Simulation summary

1. gas-phase dissociation TiMeCl2 → TiCl2 + CH3: r²SCAN-D4//ωB97X-D3(BJ) (remark: not checked against measurements) bond dissociation energy D_0 2.51 eV
2. an adlayer of SiCl on Si-terminated HfSi(210) (axes b < c < a), 1.07 nm² cell: r²SCAN+rVV10//rev-vdW-DF2 (remark: not checked against measurements) average formation energy ΔE_form per adsorbed species at 0.9 adsorbates/nm², with gaseous SiH4, HCl and H2 as references -1.24 eV, average formation energy ΔE_form per adsorbed species at 3.7 adsorbates/nm², with gaseous SiH4, HCl and H2 as references -1.37 eV, average formation energy ΔE_form per adsorbed species at 4.7 adsorbates/nm², with gaseous SiH4, HCl and H2 as references -1.33 eV, average formation energy ΔE_form per adsorbed species at 6.5 adsorbates/nm², with gaseous SiH4, HCl and H2 as references -1.30 eV, average formation energy ΔE_form per adsorbed species at 9.4 adsorbates/nm², with gaseous SiH4, HCl and H2 as references -1.08 eV, average formation energy ΔE_form per adsorbed species at 11.2 adsorbates/nm², with gaseous SiH4, HCl and H2 as references -0.85 eV
3. O interstitial in amorphous In-Ga-Zn-O (In:Ga:Zn = 1:4:1), at a site where it rests at charge 0 as a peroxide ion, with O bonded to Ga at 2.06 Å, In at 2.26 Å, Zn at 2.29 Å, and O bonded to Ga at 1.97 Å, In at 2.17 Å: DFT-r2SCAN (remark: a learned potential made the glass; not checked against measurements, and a related check on crystals missed; a single hole may be bound too weakly; one site in one model) (0/-1) acceptor level below the conduction band 0.48 eV, (-1/-2) double acceptor level below the conduction band 1.31 eV, (0/-1) acceptor level above the valence band 1.60 eV, (-1/-2) double acceptor level above the valence band 0.77 eV
4. decomposition of adsorbed SiH4 to adsorbed SiH3 and adsorbed H on silicon-terminated CoSi2(111) with 16.1 preadsorbed silicon atoms per square nanometer, 1.12 nm² cell: harmonic transition-state theory on r²SCAN+rVV10//rev-vdW-DF2 (remark: the same calculation in rev-vdW-DF2 missed its lab check on clean surfaces' barriers) log10 k_fwd (s⁻¹) at 200 °C 6.5, log10 k_fwd (s⁻¹) at 300 °C 7.3, log10 k_fwd (s⁻¹) at 400 °C 7.9, log₁₀(k_−1/s⁻¹), reverse step, per site with θ = 1 for each reacting adsorbate, T = 300 °C -1.5, log10 of the reactive uptake coefficient per gas-surface collision at T = 300 °C -4.7
5. gas-phase dissociative ionization e⁻ + RhCp(NMe3) → Rh(NMe3)⁺ + Cp + 2 e⁻: ωB97M-V//ωB97X-D3(BJ) (remark: not checked against measurements; a ground state's spin is unsure) minimum energy thermochemically required for the reaction at 0 K 9.01 eV
6. wurtzite ZnO with Mg on 8.33% of the cation sites, stress-free, one quasi-random Zn44Mg4O48 cell, uniform polarization reversal through the layered hexagonal structure: DFT-PBEsol (remark: the same calculation in r2SCAN+rVV10 missed its lab check; real films switch at far lower fields) ideal coercive field from the steepest point of the switching energy profile, forward 18.0 MV/cm, intrinsic coercive field from the maximum slope of the switching path, backward 17.3 MV/cm
7. a free-standing (101) film of 5 cation layers cut from tetragonal (P42/nmc) HfO2, indexed on a 3.6 × 3.6 × 5.2 Å cell, with 4 H2O taken up on each face per 45 Å² cell: r²SCAN+rVV10 (remark: not checked against measurements; it may have no barrier to the lower form; only metastable) surface stress σ_s parallel to the 7.13 Å side of the cell (+ tensile, − compressive) -0.84 N/m, surface stress τ transverse to the 7.13 Å unit-cell edge (τ > 0 tensile) -1.72 N/m, magnitude of the shear component of the surface stress along the 7.13 Å axis 0.55 N/m
8. gas-phase dissociative ionization e⁻ + Si(SiMe3)Cl3 → SiCl3 + SiMe3⁺ + 2 e⁻: ωB97M-V//ωB97X-D3(BJ) (remark: not checked against measurements) minimum energy thermochemically required for the reaction at 0 K 9.71 eV
9. 4H-SiC, Mg_{Si} defect, 4H polytype, charge -1, spin 1/2, on the quasi-cubic site of Si, about Cs symmetry, nucleus: C with 4 Si at 1.88 to 1.89 Å, 2.97 Å from the atom with the most spin, mean of 2 alike: DFT-HSE06 A(¹³C) principal value (smallest in magnitude) 0.75 MHz, principal ¹³C hyperfine coupling constant of intermediate magnitude 1.04 MHz, A(¹³C) principal value (largest in magnitude) 6.05 MHz, core-polarization contribution to the ¹³C isotropic hyperfine coupling constant -1.55 MHz
10. amorphous-phase AlF3, reaction AlI* + F* + SiI4(g) → AlI2* + SiFI3(g) at a top Al atom (originally bonded to 5 F), 1.39 nm² cell: r²SCAN+rVV10 (remark: not checked against measurements; one site of one small amorphous model) ΔE_uptake of the ligand 0.13 eV
11. the gas-phase dissociative ionization e⁻ + GeMe3(NEtMe) → GeMe3 + NEtMe⁺ (rearranged) + 2 e⁻: B2GP-PLYP-D3(BJ)//ωB97X-D3(BJ) (remark: not checked against measurements) minimum energy thermochemically required for the reaction at 0 K 8.42 eV
12. perovskite-phase SrTiO3, (110) film at -2% biaxial strain, space group Imm2: DFT-PBEsol (remark: not checked against measurements) lowest optical phonon frequency ω(Γ) for the 20-atom cell with no LO-TO correction 52 1/cm, frequency of the highest zone-center optical mode (20 atoms per cell, no LO/TO splitting) 843 1/cm
13. aqueous cleavage of the Ge-O bond of Ge(OH)3-OSiH3 (a cluster model of SiGe's oxide) by water (helped by NH3), 3 further explicit waters, etchant at 1 mol/L, associative path: PBE0-D3(BJ)/SMD//B3LYP-D4 (remark: this method missed its lab check; the change with temperature is unreliable) lg(k/s⁻¹) per bond from Eyring theory at 80 °C and c(etchant) = 1 mol/L 5.5
14. SiMe2(NMe2)2 adsorbed on fluorinated monoclinic ZrO2(-111), with 18.0 F per nm², coverage 0.75 per nm², intact: ωB97M-V//r²SCAN+rVV10 (remark: not checked against measurements; the surface is metastable, as it has a lower form; a bond of the surface opens) adsorption energy (negative if bound) -1.89 eV
15. the gas-phase dissociation Lu(OH)3⁺ → Lu(OH)2 + OH⁺: ωB97M-V//ωB97X-D3(BJ) (remark: not checked against measurements) E_diss at 0 K 8.34 eV
16. second transition state of the Si-N bond-breaking wet-etch reaction of Si(NH2)F2-NH2 (SiN_x cluster model) with aqueous HF2⁻, 3 further explicit waters, etchant at 1 mol/L, associative path; at this point: 2 H transfers: B3LYP-D4/C-PCM r(Si–N_leaving) 1.785 angstrom, imaginary-mode frequency ν_i (magnitude) 876 1/cm
17. gas-phase dissociative ionization e⁻ + SH(OiPr) → SH + OiPr⁺ (rearranged) + 2 e⁻: PBE0-D3(BJ)//ωB97X-D3(BJ) (remark: not checked against measurements) minimum energy thermochemically required for the reaction at 0 K 8.14 eV
18. step in which adsorbed MoF6 and adsorbed Al react to give adsorbed MoF5 and adsorbed AlF on Mo(111): harmonic transition-state theory on rev-vdW-DF2 (remark: this method missed its lab check on barriers; further bonds break past the saddle) log10 k_fwd (s⁻¹ per site, unit coverages) at 200 °C 4.7, log10 k_fwd (s⁻¹ per site, unit coverages) at 300 °C 5.8, log10 k_fwd (s⁻¹ per site, unit coverages) at 400 °C 6.6, log₁₀(k_−1/s⁻¹), reverse step, per site with θ = 1 for each reacting adsorbate, T = 300 °C -14.0
19. gas-phase reaction Hf(N(CH3)2)3Cp + cyclo[CH2SiH2CH2SiH2] → Hf(CH2SiH2CH2SiH2N(CH3)2)(N(CH3)2)2Cp, second reactant: a molecular model of a carbosilane ring of two Si; surface modeled: a low-k organosilicate: ωB97M-V//ωB97X-D3(BJ) (remark: not checked against measurements) enthalpy of reaction at 298 K -73.3 kJ/mol, Δ_rG(100 °C, 1 bar) -2.7 kJ/mol, Δ_rG(200 °C, 1 bar) 17.0 kJ/mol, Δ_rG(300 °C, 1 bar) 36.7 kJ/mol, Δ_rG(400 °C, 1 bar) 56.4 kJ/mol
20. SiO2/Si3N4, N vacancy (charge -3; 4.6 Å into the amorphous Si3N4 from the interface; nearest its centre are Si at 1.4 Å, Si at 1.5 Å and N at 2.4 Å) in a stack: PBEsol on HSE06 geometries (remark: atoms' shifts narrowly missed their lab check; one small model of the interface; atoms move off their sites) defect-induced N 1s core-level binding energy shift (initial-state approximation, single atom at 3.2 Å from the defect centre, lower-valued of 2 groups there) -2.39 eV, defect-induced chemical shift of the nitrogen 1s binding energy (initial state, one atom, higher-valued of 2 environments at 3.2 Å from the defect centre) -2.03 eV, defect-induced Si 2p core-level binding energy shift (initial-state approximation, single atom at 3.3 Å from the defect centre, lower-valued of 2 groups there) -1.79 eV, defect-induced chemical shift of the silicon 2p binding energy (initial state, one atom, higher-valued of 2 environments at 3.3 Å from the defect centre) -1.57 eV, defect-induced initial-state Si 2p core-level shift for one atom 3.4 Å from the defect center -1.53 eV, defect-induced initial-state Si 2p core-level shift for one atom 3.5 Å from the defect center -2.78 eV
21. Si dangling bond back-bonded to two N and one O near the Si2N2O/Si(001) interface, 3.4 Å into the amorphous Si2N2O from interface 2, total charge +1, reaction: Si-H + H on an anion → bare Si + H2: HISS (remark: one path at one site in one model; the bonds that change differ from those named; the reactants have a lower arrangement; not checked against measurements) E_TS − E_IS 0.64 eV, ΔE_rxn -0.29 eV
22. ruthenium deposition on the (0001) face of ruthenium by thermal ALD with successive exposures to Ru(2,4-dimethylpentadienyl)(EtCp) and H2O, doses: 10 Pa for 2 s then 100 Pa for 10 s, with 5 s purges, dmpd: 2,4-dimethylpentadienyl: a mean-field microkinetic model on r²SCAN+rVV10//rev-vdW-DF2 (worse than guessing on published processes) (remark: this model missed its lab check; the model has no sink for the precursor's carbon, so any that stays limits growth; self-limited growth) net Ru growth per cycle at 400 °C 1.4 atoms/nm²
23. TiCl2(ads) → TiCl(ads) + Cl(ads) on TiN(100) with mixed N/Ti termination: harmonic transition-state theory on rev-vdW-DF2 (remark: this method missed its lab check on barriers; the saddle has no imaginary mode on a rigid slab) log10 k_fwd (s⁻¹) at 200 °C -4.6, log10 k_fwd (s⁻¹) at 300 °C -1.6, log10 k_fwd (s⁻¹) at 400 °C 0.6, log₁₀(k_−1/s⁻¹), reverse step, per site with θ = 1 for each reacting adsorbate, T = 300 °C 10.9
24. Si(111), with one H on each top Si atom, etch step (*Si)SiF3 → *SiF + SiF2(g) (SiF2 leaving), 1.15 nm² cell: RPBE//r²SCAN+rVV10 (remark: not checked against measurements) surface reaction energy before product desorption 1.70 eV